| compound | system | theory | closest I(ads)–Mo(surf) contact [Å] | adsorbate C–H bond length [Å] | length of the C–C bond in the adsorbed state [Å] | adsorbate C–I bond length [Å] |
|---|---|---|---|---|---|---|
| CH3CH2I adsorbed on Mo(110) precovered with 1.1 PhMe per nm² | 1.75 nm² cell | rev-vdW-DF2 | 2.79 | 1.10 | 1.50 | 2.31 |